First-principles data

formula  space group  theory  remark  enthalpy of formation [eV atom⁻¹]
Ga2NP  P3m1  PW91  doubtful: it includes the strain energy of another functional's geometry  -0.14
PdIr3Si8  No. 65  MACE-MPA-0 (machine-learned potential)  -  -0.43